DFT results

WC gives ScCu4Au (space group F-43m) (on the lattice of ScNi4Au) a theoretical E_gap of 0.0 eV.
DFT-HSE06 predicts that GeO (space group Imm2) has a theoretical E_gap of 3.2 eV.
DFT (LDA) predicts that CaMgTe2 (space group P-4m2) has a theoretical E_gap of 2.3 eV.
DFT-HSE06 gives LuPtGe3 (space group I4mm) a theoretical E_gap of 0.0 eV.